DFT results

Within transition-state theory on HSE06-D3(BJ)//r²SCAN+rVV10, the etch step H2O2(g) → H2O (near the surface, with no covalent bond to it) + O (on the site's own Si and its neighbour Si), with the surface's Si-Si parted (the first reaction of H2O2 near the Si-Si back bond of (*Si)(*SiH)2Si(OH)) on Si(110), with one H on each top Si atom (1.25 nm² cell) (remark: r2SCAN+rVV10 missed its lab check on barriers; another bond may react more easily) is found to have a log10 of the rate of crossing the barrier in s⁻¹ (from the gas at 1 Torr, per free site, 25 °C) of -11.6, a log10 of the rate of crossing the barrier in s⁻¹ (from the gas at 1 Torr, per free site, 250 °C) of -5.9, a log10 of the rate of crossing the barrier in s⁻¹ (from the gas at 1 Torr, per free site, 600 °C) of -2.6, a log10 of the rate constant of crossing the barrier in s⁻¹ (from the adsorbed state, 25 °C) of -6.1, a log10 of the rate constant of crossing the barrier in s⁻¹ (from the adsorbed state, 250 °C) of 1.8 and a log10 of the rate constant of crossing the barrier in s⁻¹ (from the adsorbed state, 600 °C) of 6.0. Within transition-state theory on ωB97M-V//r²SCAN+rVV10, the reaction O-Mo(NtBu)2(NMe2)* + NH3 → O-Mo(NtBu)2(NH2)* + HNMe2 (co-reactant's ligand exchange; following O-H* + Mo(NtBu)2(NMe2)2 → O-Mo(NtBu)2(NMe2)* + HNMe2; the grafted Mo is bonded to one O of the surface) on SiO2(101) surface (α-cristobalite) bearing 4.9 OH/nm² as single silanols (1.63 nm² surface cell) (remark: r2SCAN+rVV10 missed its lab check on barriers; a higher saddle may lie on the way; a lower path may exist) is found to have a log10 of the rate of crossing the barrier in s⁻¹ (from the gas at 1 Torr, per free site, 100 °C) of -4.9, a log10 of the rate of crossing the barrier in s⁻¹ (from the gas at 1 Torr, per free site, 200 °C) of -3.5, a log10 of the rate of crossing the barrier in s⁻¹ (from the gas at 1 Torr, per free site, 300 °C) of -2.5, a log10 of the rate of crossing the barrier in s⁻¹ (from the gas at 1 Torr, per free site, 400 °C) of -1.9, a log10 of the rate constant of crossing the barrier in s⁻¹ (from the adsorbed state, 100 °C) of -1.5 and a log10 of the rate constant of crossing the barrier in s⁻¹ (from the adsorbed state, 200 °C) of 1.3.